Simulation summary

ordered Sn$_{0.25}$Si$_{0.75}$ [#8] (keeping the GeSi$_3$ lattice) was studied in PBEsol, where its lowest zone-centre optic mode frequency (negative when imaginary) equals 28.97 cm⁻¹. ordered Sn$_{0.5}$Ge$_{0.5}$Se$_{0.5}$Te$_{0.5}$ [#11] was studied in r2SCAN+rVV10, where its computed band-gap energy equals 0.56 eV. O$_8$Pb$_3$Ta$_2$ [#166] was studied in PBEsol, where its computed band-gap energy equals 2.95 eV. Within MACE-MPA-0 (machine-learned potential), Co$_7$Mn [#123] is found to have a volume of 11.1 Å3/atom. C$_4$Ca$_3$Fe$_4$La [#107] (-1.5% (100) biaxial strain, out-of-plane dimension fixed) was studied in r²SCAN, where its lowest zone-centre optic mode frequency (negative when imaginary) equals 88.16 cm⁻¹. AgCd$_5$Pd$_2$ [#65] was studied in LDA (remark: without LO-TO splitting), where its ω$_{max}$(Γ) equals 195 cm⁻¹. Within MACE-MPA-0 (machine-learned potential), ordered BaScAgSe$_{0.5}$S$_{2.5}$ [#8] is found to have a ΔE$_f$ of -1.48 eV per atom. NiPt$_2$Zr [#123] was studied in AM05, where its DOS within ~0.4 eV of E$_F$ equals 0.388 states/eV per atom. Within PBEsol+DMFT, AgCo$_7$ [#225] is found to have a largest local d moment surviving at long times in the paramagnet of 1.067 μ_B, a maximum instantaneous local moment of a d shell of 1.707 μ_B and a quasi-particle mass in units of the bare band mass of 3.151. ordered Sc$_{0.5}$In$_{0.5}$N [#156] (-4.5% uniaxial deformation along [1$\bar{1}$00]) was studied in r²SCAN, where its volume equals 14.8 Å3/atom. Within PBEsol, Cl$_3$Mg$_3$P [#221] is found to have a ΔE$_f$ of -1.44 eV per atom. Hf$_2$LiTi [#123] was studied in MACE-MPA-0 (machine-learned potential), where its isotropic shear modulus μ (Hill approximation) equals 29.35 GPa, its E$_{Hill}$ equals 76.31 GPa, its elastic stiffness c11 equals 150.4 GPa, its elastic stiffness c12 equals 14.72 GPa, its elastic stiffness c13 equals 46.16 GPa and its elastic stiffness c33 equals 73.92 GPa. IrRuW$_2$ [#139] was studied in PBEsol, where its ΔE$_f$ equals -0.14 eV per atom. Cu3Mn [R-3m] was studied in r²SCAN (remark: not the ground state; without LO-TO splitting), where its ω$_{max}$(Γ) equals 269 cm⁻¹. Within PBEsol, K$_2$O$_7$SrTa$_2$ [#139] (remark: doubtful: two programs disagree under PBEsol) is found to have a static relative permittivity of 48.4. BLaRh$_2$Zn$_2$ [#123] was studied in MACE-MPA-0 (machine-learned potential), where its isotropic shear modulus μ (Hill approximation) equals 59.43 GPa, its E$_{Hill}$ equals 152.2 GPa, its elastic stiffness c11 equals 244.3 GPa, its elastic stiffness c12 equals 83.72 GPa, its elastic stiffness c13 equals 60.86 GPa and its elastic stiffness c33 equals 164.1 GPa. CsRhSe$_2$ [#166] was studied in DD-r2SCANH, where its computed band-gap energy equals 1.55 eV. VN2S6 [R3] (+1.5% biaxial strain in the (0001) plane) was studied in HSE06+D3(BJ), where its DOS within ~0.2 eV of E$_F$ equals 0.296 states/eV per atom, its strain energy per atom equals 3.838 meV per atom and its average in-plane stress (σ$_{xx}$ + σ$_{yy}$)/2 (tensile > 0) equals 2.521 GPa. AuPdZn [#107] (under biaxial strain of +2.25% in the (001) plane) was studied in r²SCAN, where its volume equals 15.2 Å3/atom. Al$_2$Co$_3$Mn [#123] was studied in PET-OMat-S (machine-learned potential), where its volume equals 11.6 Å3/atom. F$_6$IrRb [#166] was studied in r2SCAN+rVV10, where its magnetization M equals 0.25 Bohr magnetons per atom. AlCdIn$_2$Pt$_2$ [#115] was studied in PBEsol, where its DOS within ~0.2 eV of E$_F$ equals 0.366 states/eV per atom, its isotropic shear modulus μ (Hill approximation) equals 25.93 GPa, its E$_{Hill}$ equals 72.23 GPa, its elastic stiffness c11 equals 148.0 GPa, its elastic stiffness c12 equals 93.53 GPa and its elastic stiffness c13 equals 97.02 GPa. N$_3$Ru$_2$Zr [#123] was studied in PBEsol, where its DOS within ~0.4 eV of E$_F$ equals 0.905 states/eV per atom, its degree of spin polarisation around E$_F$ equals -3.99 % and its maximum local spin moment equals 0.390 μ_B. Within PBEsol+DMFT, AsRhZr [#216] is found to have a computed band-gap energy of 1.25 eV. F$_6$HgInRb [#149] was studied in HSE06, where its computed minimum direct energy gap equals 5.024 eV. Pd$_2$SbSc [#139] was studied in PET-MAD-S 1.6 (machine-learned potential), where its bulk modulus B$_0$ equals 113 GPa. Within r²SCAN, ordered Ba$_{0.5}$Sr$_{2.5}$SiO$_5$ [#42] (under biaxial strain of -3.6% in the (001) plane) is found to have a strain energy per atom of 21.58 meV per atom and an average in-plane stress (σ$_{xx}$ + σ$_{yy}$)/2 (tensile > 0) of -6.726 GPa. Within SG4, Mg5ZnTe6 [P-31m] (+2% uniaxial strain along [0001]) is found to have a volume of 25.3 Å3/atom. CMo$_3$P$_2$ [#155] was studied in PET-OMAD-S (machine-learned potential), where its bulk modulus B$_0$ equals 255 GPa. S$_2$ScY [#123] was studied in PET-OMAD-S (machine-learned potential), where its bulk modulus B$_0$ equals 99 GPa. AlSeZr [#129] was studied in SCAN+rVV10, where its computed band-gap energy equals 0.00 eV. Within GAM, GeO$_4$Zr [#65] (+3% (001) biaxial strain, out-of-plane dimension fixed) is found to have a strain energy per atom of 20.80 meV per atom and an average in-plane stress (σ$_{xx}$ + σ$_{yy}$)/2 (tensile > 0) of 9.478 GPa.